Calculated properties

CdMgS$_2$ in Pmn2$_1$, orthorhombic (uniaxial [001] strain of +2.4%) was studied in r2SCAN+D3(BJ)-ATM, where its strain energy per atom equals 1.275 meV per atom and its applied uniaxial stress (σ > 0 for tension) equals 0.752 GPa.
Within PET-MAD-S 1.6 (machine-learned potential), Cu2Al in Cmc21 (remark: without LO-TO splitting) is found to have a highest Γ-point phonon frequency of 345 cm^-1.